At the r²SCAN+rVV10 level, an interstitial sodium atom (Na<sub>i</sub>) in ordered GeSe<sub>0.25</sub>S<sub>0.75</sub> in P-1, no. 2 (ordered alloy) (remark: the guest may have taken a host atom's site; this charge state isn't settled) shows a Bader charge of the Na atom (defect charge -1) of 0.84 e.